When Sc_ad on Al/Sc-terminated L1_2-Al3Sc(211) (bulk-truncated surface, most stable termination) is calculated with PBEsol + transition-state theory with r2SCAN vibrations (remark: the same calculation in r2SCAN missed its lab check on pure metals' adatoms), the log10 of the defect's own diffusion coefficient in cm²/s at 300 °C (along [01-1]) is -4.1, the log10 of the surface mass-transport diffusivity δD in cm³/s at 100 °C (along [01-1], stoichiometric crystal) is -31.3, the log10 of the surface mass-transport diffusivity δD in cm³/s at 300 °C (along [01-1], stoichiometric crystal) is -23.9 and the log10 of the surface mass-transport diffusivity δD in cm³/s at 400 °C (along [01-1], stoichiometric crystal) is -21.9. When adsorbed atomic Cu on Al/Cu-terminated CuAl(100) (C2/m phase) (ideally truncated crystal, lowest-energy surface termination, cell angle beta of 125 degrees) is calculated with r2SCAN + transition-state theory with r2SCAN vibrations (remark: this method missed its lab check on pure metals' adatoms; a lower path may exist; a lower form of the defect may exist; this ideal face wouldn't be stable in equilibrium), the log10 of the defect's own diffusion coefficient in cm²/s at 300 °C (across [0-10]) is -11.1, the log10 of the surface mass-transport diffusivity δD in cm³/s at 100 °C (across [0-10], stoichiometric crystal) is -35.7, the log10 of the surface mass-transport diffusivity δD in cm³/s at 300 °C (across [0-10], stoichiometric crystal) is -26.0 and the log10 of the surface mass-transport diffusivity δD in cm³/s at 400 °C (across [0-10], stoichiometric crystal) is -23.3. When surface V_Si on RuSi(210) (CsCl prototype, Si termination) (bulk-truncated surface, most stable termination) is calculated with RPBE + transition-state theory with r2SCAN vibrations (remark: the same calculation in r2SCAN missed its lab check on pure metals' adatoms; this ideal face wouldn't be stable in equilibrium), the log10 of the defect's own diffusion coefficient in cm²/s at 300 °C (along [001]) is -10.4, the log10 of the surface mass-transport diffusivity δD in cm³/s at 100 °C (along [001], stoichiometric crystal) is -26.8, the log10 of the surface mass-transport diffusivity δD in cm³/s at 300 °C (along [001], stoichiometric crystal) is -21.0 and the log10 of the surface mass-transport diffusivity δD in cm³/s at 400 °C (along [001], stoichiometric crystal) is -19.3. We ran r2SCAN + transition-state theory with r2SCAN vibrations on the Si adatom on Si/Zr-terminated C49 ZrSi2(001) (ideal cut) (remark: this method missed its lab check on pure metals' adatoms; uses lower magnetic states in which it wasn't relaxed; this ideal face wouldn't be stable in equilibrium) and found that its log10 of the defect's own diffusion coefficient in cm²/s at 300 °C (along [100]) is -6.0. We ran PBEsol + transition-state theory with r2SCAN vibrations on the Al vacancy on Al-terminated θ-CuAl2(110) (top atoms shifted to the lowest form found in the cut's own cell) (remark: the same calculation in r2SCAN missed its lab check on pure metals' adatoms; the path runs obliquely to this direction) and found that its log10 of the defect's own diffusion coefficient in cm²/s at 300 °C (across [1-11]) is -9.0, its log10 of the surface mass-transport diffusivity δD in cm³/s at 100 °C (across [1-11], stoichiometric crystal) is -27.7, its log10 of the surface mass-transport diffusivity δD in cm³/s at 300 °C (across [1-11], stoichiometric crystal) is -21.7 and its log10 of the surface mass-transport diffusivity δD in cm³/s at 400 °C (across [1-11], stoichiometric crystal) is -20.0. When the Al vacancy on Al-terminated D023 Al3Zr(110) (bulk-truncated surface, most stable termination) is calculated with RPBE + transition-state theory with r2SCAN vibrations (remark: the same calculation in r2SCAN missed its lab check on pure metals' adatoms), the log10 of the defect's own diffusion coefficient in cm²/s at 300 °C (along [-110]) is -11.5, the log10 of the surface mass-transport diffusivity δD in cm³/s at 100 °C (along [-110], stoichiometric crystal) is -33.1, the log10 of the surface mass-transport diffusivity δD in cm³/s at 300 °C (along [-110], stoichiometric crystal) is -24.8 and the log10 of the surface mass-transport diffusivity δD in cm³/s at 400 °C (along [-110], stoichiometric crystal) is -22.4. We ran r2SCAN + transition-state theory with r2SCAN vibrations on the Ni vacancy on Al-terminated CsCl-type NiAl(111) (ideal cut, lowest-energy termination) (remark: this method missed its lab check on pure metals' adatoms; this ideal face wouldn't be stable in equilibrium) and found that its log10 of the defect's own diffusion coefficient in cm²/s at 300 °C is -18.5, its log10 of the surface mass-transport diffusivity δD in cm³/s at 100 °C (stoichiometric crystal) is -49.8, its log10 of the surface mass-transport diffusivity δD in cm³/s at 300 °C (stoichiometric crystal) is -35.2 and its log10 of the surface mass-transport diffusivity δD in cm³/s at 400 °C (stoichiometric crystal) is -31.2. We ran PBEsol + transition-state theory with r2SCAN vibrations on Ti vacancy in TiSi2 (space group Cmcm) (remark: the same calculation in r2SCAN missed its lab check on diffusion in compounds; a lower path may exist) and found that its log10 of the defect's own diffusion coefficient in cm²/s at 300 °C (along c) is -35.1.